DFT results

With r²SCAN, we obtain for the (001) surface of Mg2Ni4C [I41/amd] (16.8 Å film) a mean NN distance of 2.084 angstrom, a film thickness t from the outermost nuclear positions of 15.29 angstrom and a shortest nearest-neighbor distance of 1.816 angstrom.